Simulation summary

- orthorhombic GaPt2Sb(001) surface (Pmmn, #59), sites: 1: RPA, on RPBE's structures E_ads(O) from the RPA 1.79 eV, RPA adsorption energy of OH 0.27 eV, adsorption energy difference (O minus OH) in the random phase approximation 1.52 eV
- Pt2CuAg (R-3m), (0001) surface, sites: 1: RPA, on RPBE's structures E_ads(O) from the RPA 1.38 eV, RPA adsorption energy of OH 0.79 eV, adsorption energy difference (O minus OH) in the random phase approximation 0.59 eV
- hexagonal rhodium monotelluride (RhTe) (P63/mmc, #194), (10-10) surface, sites: 1: RPA, on RPBE's structures E_ads(O) from the RPA 1.61 eV, RPA adsorption energy of OH 0.27 eV, adsorption energy difference (O minus OH) in the random phase approximation 1.35 eV
- PdTeS (P3m1), (0001) surface, sites: 1: RPA, on RPBE's structures E_ads(O) from the RPA 1.68 eV, RPA adsorption energy of OH 0.94 eV, adsorption energy difference (O minus OH) in the random phase approximation 0.74 eV
- rhombohedral Pt3Te2(0001) surface (R32, #155): RPA, on RPBE's structures E_ads(O) from the RPA 1.05 eV
- kotulskite (PdTe) (P63/mmc), (10-10) surface, sites: 1: RPA, on RPBE's structures E_ads(O) from the RPA 2.36 eV, RPA adsorption energy of OH 1.11 eV, adsorption energy difference (O minus OH) in the random phase approximation 1.24 eV
- trigonal GaAg4Pt4(0001) surface (P-3m1, #164), sites: 1: RPA, on RPBE's structures E_ads(O) from the RPA 1.66 eV, RPA adsorption energy of OH 0.64 eV, adsorption energy difference (O minus OH) in the random phase approximation 1.02 eV
- trigonal AlGa2Pt2(11-20) surface (P-3m1, #164), sites: 1: RPA, on RPBE's structures E_ads(O) from the RPA -0.43 eV, RPA adsorption energy of CO -0.68 eV, adsorption energy difference (O minus CO) in the random phase approximation 0.25 eV
- rhombohedral AgCuPd2(0001) surface (R-3m, #166), sites: 1: RPA, on RPBE's structures E_ads(O) from the RPA 1.28 eV, RPA adsorption energy of OH 0.73 eV, adsorption energy difference (O minus OH) in the random phase approximation 0.55 eV
- trigonal PdMo(0001) surface (P-3m1, #164), sites: 1: RPA, on RPBE's structures E_ads(O) from the RPA 1.66 eV, RPA adsorption energy of OH 0.38 eV, adsorption energy difference (O minus OH) in the random phase approximation 1.28 eV
- orthorhombic BiPd3(100) surface (Pmma, #51), sites: 1: RPA, on RPBE's structures E_ads(O) from the RPA 1.57 eV, RPA adsorption energy of OH 0.58 eV, adsorption energy difference (O minus OH) in the random phase approximation 0.99 eV
- Pt3Ag3Ga (P-6m2), (0001) surface, sites: 1: RPA, on RPBE's structures E_ads(O) from the RPA 1.44 eV, RPA adsorption energy of OH 0.58 eV, adsorption energy difference (O minus OH) in the random phase approximation 0.86 eV
- L10 AgPd(101) surface, sites: 1: RPA, on RPBE's structures E_ads(O) from the RPA 1.52 eV, RPA adsorption energy of OH 0.54 eV, adsorption energy difference (O minus OH) in the random phase approximation 0.97 eV
- cubic PdAsTe(100) surface (P213, #198), sites: 1: RPA, on RPBE's structures E_ads(O) from the RPA 1.28 eV, RPA adsorption energy of OH 0.21 eV, adsorption energy difference (O minus OH) in the random phase approximation 1.07 eV
- NiRhBi4 (P2/m), (110) surface, sites: 1: RPA, on RPBE's structures E_ads(O) from the RPA 1.27 eV, RPA adsorption energy of OH 0.76 eV, adsorption energy difference (O minus OH) in the random phase approximation 0.51 eV
- NiRh2Bi6 (Cm), (001) surface, sites: 1: RPA, on RPBE's structures E_ads(O) from the RPA 1.22 eV, RPA adsorption energy of OH 0.68 eV, adsorption energy difference (O minus OH) in the random phase approximation 0.54 eV